Calculated properties

[HISS] oxygen interstitial close to the amorphous Al2O3/amorphous In3GaZn2O8 interface, interface 2, 7.3 Å into a-In3GaZn2O8, bonds to 1 In + 1 O + 1 Zn (q = +2) and to 2 In + 2 Zn (q = -2) (remark: one site in one model; the same calculation in HSE06 missed its lab check): effective U for charge state 0 = 1.01 eV, effective U for charge state -1 = -0.58 eV
[r2SCAN] a Ge vacancy near the interface of HfO2 on Ge(001), 7.5 Å into the Ge from interface 1, the upper (001) face of Ge against HfO2, at a site bonded to 4 Ge (remark: one site in one model; includes a wider rearrangement of the stack; a nearby site is lower; a lower state of another sort isn't counted; not converged with the cell's size; the same calculation in HSE06 missed its lab check): effective U for charge state 0 = 0.47 eV